formula, space group, system, theory, result
orthorhombic LaAu₃Al₃, "Pmmn, No. 59", "(100) face, 8.8 Å film", r2SCAN meta-GGA, mean distance to the nearest neighbour 2.647 Å; distance between the film's outermost nuclei 6.809 Å; shortest distance between two atoms 2.536 Å
orthorhombic KCO₂H, "Cmcm, No. 63", "(100) face, 8.8 Å film", HLE17, ionization potential 8.6 eV
LiH3NI, P21, "Ni substituting for Li, 1 in 12", PBEsol+SOC, "net spin moment of the cell 0.995 μB; largest spin moment on one atom 0.855 μB; largest orbital moment on one atom, in size 0.077 μB"
tetragonal Sr₂Pd₄SnSb₃, "P4̄m2, No. 115", "neutral Pd vacancy defect (v_Pd) (site 1 of 3), 30-atom cell", r²SCAN+SOC, density of states within about 0.4 eV of the Fermi level 0.478 states/eV per atom